Computed values

[HSE] Si dangling bond (backed by three N) near the interface of SiO2 on Si3N4 (model 2), within non-crystalline Si₃N₄, 5.4 Å from interface no. 1 (remark: one site in one model; a metastable level; this method missed its lab check): ε(+1/0) − E_VBM, a-Si₃N₄ = 1.80 eV
[DD-RSH-CAM] ZrSiO4 (space group I41/amd), interstitial Li (remark: a lower state may be missing; this method missed its lab check on levels): emission linewidth at 300 K for hole capture by the 0 charge state = 0.72 eV